Simulation summary

| crystal | symmetry | system | theory | remark | result |
|---|---|---|---|---|---|
| MgZrSi2O7 | C2 | - | G0W0+BSE | - | ground-state direct-exciton binding energy 1.239 eV; lowest bright exciton energy 6.394 eV; refractive index n at 589 nm with electron-hole interaction 1.782 |
| ULi4O5 | I4/m | - | N12 | without LO-TO splitting | ω_max(Γ) 715 cm^-1 |
| Cu2BaS4 | I41/a | - | DFT (PBEsol) | doubtful: it relaxed to a cell whose proportions differ from the given one's by over 8% | atomic volume 22 A^3/atom |
| ordered Mg0.5Cd0.5S | P3m1 | -1% biaxial strain in the (10-10) plane | PBEsol+D3(BJ) | - | electron effective mass m* 0.18 m_e |
| VTi3C3N | R3m | - | r2SCAN+D3(BJ) | - | E_f -1.2 eV atom⁻¹ |
| ordered Mg0.125Zn0.875O | Cm | +0.8% biaxial strain in the (100) plane | r2SCAN meta-GGA | - | a-axis lattice constant 10.41 Å; b lattice parameter 6.541 Å; lattice constant c 7.587 Å; theoretical density 5.297 g cm⁻³; average nearest-neighbor distance 1.975 Å; shortest O–neighbor distance in the first coordination shell 1.962 Å |
| InPbCsCl6 | P312 | +1.5% biaxial strain in the (0001) plane | HSE06 hybrid DFT | - | calculated direct gap E_g,dir 4.909 eV; elastic strain energy 1.465 meV/atom; direction-averaged in-plane stress σ_ip (positive for tension) 0.430 GPa |
| Ruddlesden-Popper TiSr2O4 | I4/mmm | +4.5% uniaxial strain along [110] | rigid-ion Morse (force field) | - | elastic strain energy 14.47 meV/atom; uniaxial stress (tension positive) 7.114 GPa |